Simulation summary

| Formula | Symmetry | Method | Remark | Result |
|---|---|---|---|---|
| Na₆InAuS₄ | R3̄ | DFT (PBEsol) | - | volume per atom 24.6 Å^3/atom |
| hcp iron | P6₃/mmc | DFT (PBE) | doubtful | lowest zone-centre optic mode frequency (negative when imaginary) 234.3 cm-1 |